| Crystal | Space group | Case | Theory | Work function [eV] |
|---|---|---|---|---|
| Ta-Pt compound TaPt7 | P4/mmm, tetragonal | (101) surface | r2SCAN meta-GGA | 5.02 |